Simulation summary

| Crystal | Symmetry | Theory | E$_f$ [eV atom⁻¹] |
|---|---|---|---|
| rhombohedral Al$_3$Ge$_3$Y | R-3 | r2SCAN | -0.4 |
| Y3InN2 | P63/mmc | r2SCAN | -1.5 |
| monoclinic S$_7$Y$_5$ | C2/m | r2SCAN | -2.4 |
| Mn5Ga3 | Cmmm | r2SCAN | -0.2 |
| cubic BiMg$_2$O$_4$ | Fd-3m | r2SCAN | -2.1 |
| trigonal AlFe$_8$Hf$_2$Nb | P3m1 | r2SCAN | -0.2 |
| orthorhombic AlGdY | Pnma | r2SCAN | -0.3 |
| monoclinic STeV | C2/m | r2SCAN+rVV10 | -0.8 |